{"compound": "monoclinic As1 Nb2 P3 Ta2", "space_group": "#5", "system": "+2% uniaxial strain along [100]", "method": "LDA", "remark": "doubtful", "DOS within ~0.2 eV of E_F [states/eV per atom]": 0.103}
{"compound": "HfPtSe4", "space_group": "P2/m", "system": "at 8 GPa", "method": "LDA", "remark": "doubtful", "DOS within ~0.2 eV of E_F [states/eV per atom]": 0.128}
{"compound": "monoclinic Bi4 Ca1 Hg4 Sr1", "space_group": "#10", "system": "on the lattice of SrCaCd4Bi4", "method": "PBE", "remark": "doubtful", "DOS within ~0.2 eV of E_F [states/eV per atom]": 0.146}
{"compound": "trigonal As2 Cu2 Sr1", "space_group": "#164", "method": "PBEsol", "DOS within ~0.2 eV of E_F [states/eV per atom]": 0.660}
{"compound": "tetragonal Cd1 Mg1 O4 Zn2", "space_group": "#99", "method": "rev-vdW-DF2", "DOS within ~0.2 eV of E_F [states/eV per atom]": 0.073}
{"compound": "Br1 P1 V1", "system": "nanosheet, -1% biaxial strain in its plane", "method": "LDA", "DOS within ~0.2 eV of E_F [states/eV per atom]": 1.065}
{"compound": "hexagonal C2 Si1 W1", "space_group": "#186", "method": "PBE", "DOS within ~0.2 eV of E_F [states/eV per atom]": 0.477}
{"compound": "AuCu3-type ScIn3", "method": "PBE", "DOS within ~0.2 eV of E_F [states/eV per atom]": 0.498}
{"compound": "tetragonal N2 Sb1 Th2", "space_group": "#139", "system": "at 2 GPa", "method": "PBEsol", "DOS within ~0.2 eV of E_F [states/eV per atom]": 0.246}
{"compound": "orthorhombic Ta1 W2", "space_group": "#69", "system": "-0.75% biaxial strain in the (001) plane", "method": "r2SCAN", "DOS within ~0.2 eV of E_F [states/eV per atom]": 0.428, "average electron speed at the Fermi level [10⁵ m/s]": 7.780, "E_strained − E_unstrained [meV atom⁻¹]": 2.475, "average of the two in-plane principal stresses (tension taken as positive) [GPa]": -3.312}
{"compound": "TaWC2", "space_group": "P4/mmm", "method": "PBE", "DOS within ~0.2 eV of E_F [states/eV per atom]": 0.397, "average electron speed at the Fermi level [10⁵ m/s]": 8.359}
{"compound": "monoclinic Ge2 Hf1 Si2 Ti3", "space_group": "#6", "system": "-2.25% biaxial strain in the (001) plane, other dimensions held", "method": "PBEsol", "DOS within ~0.2 eV of E_F [states/eV per atom]": 0.292, "E_strained − E_unstrained [meV atom⁻¹]": 18.86, "average of the two in-plane principal stresses (tension taken as positive) [GPa]": -8.858}
{"compound": "B2 CuPd", "system": "+1% biaxial strain in the (001) plane", "method": "PBEsol", "remark": "doubtful", "DOS within ~0.2 eV of E_F [states/eV per atom]": 0.713}
{"compound": "rhombohedral Pt1 Te1", "space_group": "#166", "system": "+1% biaxial strain in the (0001) plane", "method": "rev-vdW-DF2", "DOS within ~0.2 eV of E_F [states/eV per atom]": 0.494, "average electron speed at the Fermi level [10⁵ m/s]": 7.662, "E_strained − E_unstrained [meV atom⁻¹]": 2.191, "average of the two in-plane principal stresses (tension taken as positive) [GPa]": 1.466}
{"compound": "NiAs-type MoN", "space_group": "P63/mmc", "system": "+1.5% uniaxial strain along [1-100]", "method": "r2SCAN", "DOS within ~0.2 eV of E_F [states/eV per atom]": 0.444, "average electron speed at the Fermi level [10⁵ m/s]": 7.242}
{"compound": "cubic Co7 Ru1", "space_group": "#229", "method": "PBE", "DOS within ~0.2 eV of E_F [states/eV per atom]": 1.387, "spin polarization around the Fermi energy [%]": -75.90, "maximum local spin moment [Bohr magnetons]": 1.873}